DFT-HSE06 predicts that MnCo2Bi3S6 in C2/m (remark: doubtful) has a mixing energy relative to MnBiS₂ and CoBiS₂ in the R-3m structure of 23.26 meV atom⁻¹.